DFT results

r²SCAN+rVV10 run on α-cristobalite SiO2(101) slab bearing 4.9 single silanols (≡Si-OH) per square nanometer of surface, band of the Si-O stretch of OH bonded to Si (mixed with the motion of the slab's own bonds; the lower in wavenumber of 2 such; one mode per cell) at the reacting site after the step O-H* + SiMe2(NMe2)2 → O-SiMe(NMe2)2* + CH4, computational cell 1.6 nm² in area (remark: not checked against measurements; the product may have lower forms) finished: I_IR per cell (E ⊥ surface) = 46 km/mol
GGA-PBEsol run on clean (100) face of silicon with p(2×2)-ordered buckled dimers, band of the umbrella of CH3 bonded to C (mixed with the wag of CH2 bonded to C and N; 5 modes per cell) at the reacting site after the step Hf(NEtMe)4 → Hf(NEtMe)3* + NEtMe*, computational cell 1.2 nm² in area (remark: not checked against measurements; the product may have lower forms; rough, from few k-points) finished: in-plane infrared intensity I_x + I_y per cell = 45 km/mol